First-principles data

We ran r²SCAN on the (N_i–P_N) defect complex in wurtzite gallium mononitride (charge +1, C1 symmetry, local vibrational mode: the 4th highest of 6 found about its light atoms, mostly of atoms other than the defect's P and N, in a phonon gap) and found that its fractional contribution to the kinetic energy of the mode from one nitrogen atom located 1.78 Å from the defect phosphorus is 0.56, its fractional contribution to the kinetic energy of the mode from one nitrogen atom located 1.74 Å from the defect phosphorus is 0.17 and its fractional contribution to the mode kinetic energy from a Ga neighbour 2.53 Å away from the P of the defect is 0.02.

When the (N_O–Al_Sn) defect complex in rutile tin(IV) oxide (charge +4, C1 symmetry, local vibrational mode: the highest of 6 found about its light atoms) is calculated with r²SCAN (remark: the defect has a further local mode, which wasn't calculated), the kinetic energy distribution (KED) fraction for the N atom in the defect is 0.51, the fractional contribution to the kinetic energy of the mode from one oxygen atom located 1.26 Å from the defect nitrogen is 0.34, the fractional contribution to the kinetic energy of the mode from one oxygen atom located 1.27 Å from the defect nitrogen is 0.14 and the angle of the mode eigenvector to the crystallographic c axis at the defect's nitrogen atom is 49 degrees.

When the (H_i–S_As) defect complex in ZB gallium monoarsenide (charge 0, C3v symmetry, local vibrational mode: the 3rd highest of 4, 2-fold degenerate) is calculated with r²SCAN (remark: may lie within the host's longitudinal optical band), the 2nd largest fractional contribution to the mode kinetic energy among the 3 Ga neighbours 2.39 Å away from the S of the defect is 0.04 and the 3rd largest fractional contribution to the mode kinetic energy among the 3 Ga neighbors 2.39 Å away from the S of the defect is 0.04.

We ran r²SCAN on the (F_i–Be_Si) defect complex in 4H-carborundum (4H polytype, charge -1, C1 symmetry, local vibrational mode: the 4th highest of 5, mostly of atoms other than the defect's F and Be, in a phonon gap) and found that its fractional contribution to the mode kinetic energy from a C neighbour 1.84 Å away from the Be of the defect is 0.46, its fractional contribution to the mode kinetic energy from a C neighbour 1.80 Å away from the Be of the defect is 0.08, its fractional contribution to the mode kinetic energy from a C neighbour 1.45 Å away from the F of the defect is 0.05, its fractional contribution to the mode kinetic energy from a C neighbour 1.87 Å away from the Be of the defect is 0.04 and its kinetic energy distribution (KED) fraction for the Be atom in the defect is 0.03.

We ran r²SCAN on the (P_In–Be_In) defect complex in zinc-blende indium monophosphide [F-43m] (charge -1, Cs symmetry, local vibrational mode: the 5th highest of 13 found about its light atoms) (remark: further local modes may be missing; the cell may be too small; may lie within the host's longitudinal optical band) and found that its mode KE fraction on one P at 2.26 Å from defect Be (lower of 2 values) is 0.04 and its squared amplitude of the mode's normalized mass-weighted eigenvector on one P atom 2.90 Å from the defect's P is 0.04.

When the (O_i–Hf_In) defect complex in bixbyite indium sesquioxide (charge -1, C1 symmetry, local vibrational mode: the 4th highest of 5, mostly of atoms other than the defect's O) is calculated with r²SCAN (remark: may lie within the host's longitudinal optical band), the fraction of the mode's kinetic energy on one O atom 2.58 Å from the defect O atom is 0.18, the fraction of the mode's kinetic energy on one O atom 2.46 Å from the defect O atom is 0.14, the kinetic energy distribution (KED) fraction for the O atom in the defect is 0.08, the fraction of the mode's kinetic energy on a nearby O atom (larger contribution of 2 such atoms) is 0.08, the modal KE fraction (nearby O, lower value of 2) is 0.07 and the fraction of the mode's kinetic energy on one O atom 2.49 Å from the defect O atom is 0.06.

We ran r²SCAN on Al on La's site next to a vacancy of O in hexagonal La2O3 [P-3m1] (charge +1, at a 6-fold site of O, C1 but nearly Cs symmetry, local vibrational mode: the 3rd highest of 4, mostly of atoms other than the defect's Al) and found that its fractional contribution to the kinetic energy of the mode from one oxygen atom located 1.81 Å from the defect aluminum is 0.44, its KE(O)/KE(mode) for O at 1.80 Å from defect Al (maximum over 3 such atoms) is 0.21, its KE(O)/KE(mode) for O at 1.80 Å from defect Al (2nd highest ratio of 3 such atoms) is 0.17, its fractional contribution to the mode's kinetic energy from the 3rd largest contributor of 3 oxygen atoms 1.80 Å from the defect's aluminum is 0.11 and its kinetic energy distribution (KED) fraction for the Al atom in the defect is 0.05.